formula, case, method, remark, ¹¹⁵In C_Q [MHz]
low-density a-InGaZnO₄ (ρ = 5.53 g/cm³), "In atom (bonded to 5 O; 3.62 Å from the defect) at an O vacancy holding two H (charge 0; as two H on metals; the missing O was bonded to 2 In and 2 Zn; nearest metals In at 2.0 Å, Zn at 2.2 Å, In at 2.3 Å, Zn at 2.5 Å and Zn at 3.5 Å)", LAK on r2SCAN geometries, "such values missed their lab check, which had only other elements; a learned potential made the glass; the sign means little, as η is near 1", -211